Calculated properties

Task: estimate the a fit to the RPA's screening (on r²SCAN's bands) result for K$_{2}$SiAs$_{2}$ (Ibam).
Answer: inverse range of the dielectric screening 1.13 Å⁻¹

Task: estimate the a fit to the RPA's screening (on r²SCAN's bands) result for Tb$_{2}$SiO$_{4}$Se (Pbcm).
Answer: inverse range of the dielectric screening 1.37 Å⁻¹